[r2SCAN shifted to the HSE06 gap] EuC2O2N2 (R3c): computed blueshift of the absorption onset from the bandgap = 0.00 eV, photon energy at which the direct absorption coefficient reaches 10 μm⁻¹ = 2.23 eV, direct absorption coefficient at 589 nm = 0.00 per μm, maximum theoretical PV efficiency for a 0.5-micrometer-thick absorber (direct absorption only) = 19.2 %